{"formula": "trigonal NbPt4S6Se4", "sg": "P3m1, no. 156", "case": "uniaxial [11-20] strain of +2.4%", "xc": "r2SCAN+rVV10", "density of states N(E) averaged over approximately EF ± 0.4 eV [states/eV per atom]": 0.212, "energy relative to the unstrained structure [meV atom⁻¹]": 4.938, "uniaxial stress (tension positive) [GPa]": 3.287}
{"formula": "monoclinic Ga2AlB2As5", "sg": "Cm, no. 8", "case": "-1% equibiaxial strain in (010)", "xc": "PBEsol", "average volume per atom [Å3/atom]": 18.6}